Computed values

| Crystal | Theory | Remark | Young's modulus E [GPa] |
|---|---|---|---|
| melt-quenched amorphous Zr0.53P0.15N0.32 | r²SCAN | a learned potential made the glass | 150.307 |
| a-Fe0.7Ni0.05B0.25 | r²SCAN | a learned potential made the glass | 170.310 |
| a-Fe0.8Ta0.07P0.13 | r²SCAN | a learned potential made the glass | 121.971 |
| amorphous Co90P10 | r²SCAN | a learned potential made the glass; the density missed its lab check | 141.678 |
| a-Fe0.87P0.13 | r²SCAN | a learned potential made the glass | 125.614 |
| a-Zr0.67Nb0.18P0.15 | r²SCAN | a learned potential made the glass | 86.590 |